the neutral complex [Cr(C₃H₂O₄)(OH)(H₂O)₃] in water (octahedral, quartet, ligand bound by 2 carboxyl O; ligand, in any protonation state: malonate) was studied in ωB97M-V/SMD//B3LYP-D4 with no outer waters, where its intrinsic atomic orbital charge on Cr equals 1.51 e, its intrinsic atomic orbital charge on the malonate ligand equals -1.40 e, its mean intrinsic atomic orbital charge per water ligand equals 0.16 e, its intrinsic atomic orbital charge on the hydroxide ligand equals -0.58 e, its intrinsic atomic orbital charge on the most positive H equals 0.442 e and its spin population on Cr equals 2.90.
Within ωB97M-V/SMD//B3LYP-D4 with no outer waters, [Cr(C₂H₄NO₂)₂(H₂O)₂]⁺ in aqueous solution (octahedral, quartet, ligand bound by 2 amine N and 2 carboxyl O; ligand, in any protonation state: glycinate) is found to have an intrinsic atomic orbital charge on Cr of 1.49 e, a mean intrinsic atomic orbital charge per glycinate ligand of -0.43 e, a mean intrinsic atomic orbital charge per water ligand of 0.18 e, an intrinsic atomic orbital charge on the most positive H of 0.448 e and a spin population on Cr of 2.98.